Calculated properties

GGA-PBE predicts that In$_{4}$AlP$_{3}$As$_{2}$ in R3m has a frequency of the lowest Γ-point optical mode (negative values denote imaginary frequencies) of 35.52 cm⁻¹. r²SCAN predicts that the SrBiO$_{2}$Cl (100) surface in Cmcm (5.7 Å slab) has an average distance from each atom to its closest neighbor of 2.368 Å, a slab thickness between the outermost nuclei of 9.142 Å and a shortest interatomic distance of 2.057 Å. As measured, Al0.5In0.5N (alloy, wurtzite, P63mc) has an optical gap of 2.56 eV (film, sputtered on sapphire, degenerate n-type 10^20-10^21 cm-3, Burstein-Moss shifted). HSE06@PBE gives InAlN2 in R3m a calculated E$_{g}$^dir of 1.771 eV. r²SCAN predicts that TaMoN2 in P-3m1 (remark: doubtful: it includes the strain energy of another functional's geometry) has an E$_{form}$ of -0.8 eV atom⁻¹. PBE+D3(BJ) predicts that HfPtS$_{4}$ in P2/m (remark: doubtful: the cell's symmetry or starting geometry may have kept it from a lower structure) has an average distance from each atom to its closest neighbor of 2.446 Å. r²SCAN predicts that HfTiSi$_{4}$ in C2/m has a DOS near E$_{F}$ (about ±0.4 eV) of 0.247 states/eV per atom. GGA-PBEsol predicts that the RuCoNiAl$_{6}$ (11$\bar{2}$0) surface in P3m1 (8.1 Å slab) has an average distance from each atom to its closest neighbor of 2.398 Å, a slab thickness between the outermost nuclei of 6.229 Å and a shortest interatomic distance of 2.341 Å. GGA-PBEsol gives a neutral P vacancy in Si$_{2}$P$_{2}$S in Cmc2$_{1}$ (cell size N$_{atoms}$ = 30) a mean outward NN displacement Δr around the defect of -0.242 Å and a displacement d$_{max}$ of the most displaced host atom of 0.708 Å. GGA-PBE gives Co$_{5}$Pd$_{3}$N$_{2}$ in I4/mmm a magnetic moment of 0.9 Bohr magnetons per atom. MACE-MPA-0 (machine-learned potential) predicts that PtNiGeSi in Pmn2$_{1}$ (remark: without LO-TO splitting) has a maximum zone-center phonon frequency (no LO-TO splitting) of 329 cm⁻¹. SevenNet-0 (machine-learned potential) predicts that a neutral Si vacancy (site 2 of 2) in Ge$_{3}$Si in P3m1 (32-atom supercell, Si-rich conditions) has a ΔE$_{f}$ of 1.3 eV. RPBE predicts that the Co$_{2}$HfSi$_{2}$ (100) surface in I4/mmm (5.5 Å slab) has a calculated VBM–CBM gap of 0.0 eV. GGA-PBE predicts that neutral Li at an interstitial site in Ge$_{2}$Si in Imma (30-atom supercell, Ge-rich conditions) (remark: doubtful: it includes the strain energy of another functional's geometry) has a ΔE$_{f}$ of 0.3 eV. r²SCAN predicts that neutral B at an interstitial site in bcc tungsten (cell size N$_{atoms}$ = 32) has a displacement d$_{max}$ of the most displaced host atom of 0.377 Å. PET-MAD-S 1.6 (machine-learned potential) predicts that CdZrN$_{2}$ in R$\bar{3}$m (remark: without LO-TO splitting) has a maximum zone-center phonon frequency (no LO-TO splitting) of 580 cm⁻¹. LAK gives Si substituting for Al in AlB2P2As in Imm2 (1 in 5) (remark: doubtful: it includes the strain energy of another functional's geometry) a ΔE$_{sub}$ of 1.6 eV.